Computed values

Within r²SCAN, the neutral Ti vacancy in orthorhombic TiRe$_{3}$ (space group Immm) (Ti-rich growth conditions) is found to have an E$_{form}$ of 3.73 eV.
Within an optimally tuned hybrid (PBE-based, with a spin-orbit correction), orthorhombic SrZn$_{2}$O$_{3}$ (space group Immm) is found to have a calculated energy difference ΔE$_{g}$ between the smallest direct and fundamental band gaps using the optimally tuned (OT) hybrid of 0.64 eV.
The (10-12) surface of Ru3Al2Ge (space group P-3m1) was studied in r²SCAN, where its surface formation energy equals 2.20 J m-2.
CrB-type ScGa was studied in GGA-PBEsol, where its D$_{calc}$ equals 4.91 g/cm3, its formation energy with respect to competing phases equals -14 meV atom⁻¹ and its density of states at the Fermi level equals 0.90 per eV per atom.
the monoclinic La$_{2}$FeO$_{5}$(10$\bar{2}$) surface (space group P2$_{1}$/c) was studied in r²SCAN, where its E$_{vac}$ − E$_{VBM}$ equals 5.25 eV.
Within r²SCAN, monoclinic Mn$_{3}$Ga$_{2}$Al$_{2}$ (space group C2/m) is found to have an elastic shear modulus of 71 GPa and an elastic modulus (E) of 172 GPa.
monoclinic TlLaP$_{2}$S$_{6}$ (space group P2$_{1}$/c) was studied in r²SCAN, where its bulk modulus K equals 26 GPa.
Sr5CaNb36O96 (space group C2) was studied in r²SCAN, where its net magnetization equals 0.00 Bohr magnetons per atom.